Simulation summary

We ran DD-PBE0 on N on O's site in amorphous InGaZnO4 (cooled at 270 K/ps) (at an O site originally bonded to Ga at 1.90 Å, Ga at 2.04 Å, In at 2.12 Å, In at 2.30 Å, Fermi level at the conduction band minimum, against ½N2 and ½O2) (remark: a learned potential made the glass; not checked against measurements, and a related check on crystals missed; a single hole may be bound too weakly; one site in one model) and found that its charged-state formation energy (q = 0) is 4.94 eV.

When Si on C's site near the interface of SiO2 on 4H-SiC(11-20) (2.0 Å into the 4H-SiC from interface 2, at a site bonded to 4 Si, Fermi level at the VBM of 4H-SiC, against Si and graphite) is calculated with HISS (remark: one site in one model; includes a wider rearrangement of the stack; not converged with the cell's size; its depth differs with its charge; not checked against measurements), the ΔHf (q = +2) is 0.29 eV.

When the etch step (*O)3SiF + H2S(g) → (*O)2SiF(SH) + *OH (H2S breaking the Si-O back bond) on a-SiO2 (4.1 OH/nm²) (Si site with initial bond lengths Si-F 1.58 Å and Si-O 1.60, 1.61, 1.63 Å, breaking the 1.63 Å bond, 1.45 nm² cell) is calculated with transition-state theory on RPBE//r2SCAN+rVV10 (remark: r2SCAN+rVV10 missed its lab check on barriers; one patch of a glass that a learned potential made; one site of one small amorphous model; the reference surface relaxed to a lower form; the surface is metastable, as it has a lower form), the decadic logarithm of the barrier-crossing frequency per vacant site in s⁻¹ from the gas at 1 Torr and 25 °C is -29.9, the decadic logarithm of the barrier-crossing frequency per vacant site in s⁻¹ from the gas at 1 Torr and 250 °C is -16.3 and the decadic logarithm of the barrier-crossing frequency per vacant site in s⁻¹ from the gas at 1 Torr and 600 °C is -8.9.

We ran r2SCAN+rVV10//rev-vdW-DF2 on the Sc/Si-terminated ScSi(010) surface with a layer of adsorbed NH (lattice parameters c < a < b) (surface cell area 1.16 nm²) (remark: not checked against measurements; lies above a mixture of thinner and denser layers in rev-vdW-DF2) and found that its E_f per adsorbate at 6.9 nm⁻² (average, referenced to NH3(g) and H2(g)) is -0.59 eV and its E_f per adsorbate at 12.0 nm⁻² (average, referenced to NH3(g) and H2(g)) is -0.52 eV.